Calculated properties

crystal  symmetry  functional  DOS at the Fermi level (SOC included) [per eV per atom]
PdIr3  #139  DFT (r2SCAN)  1.14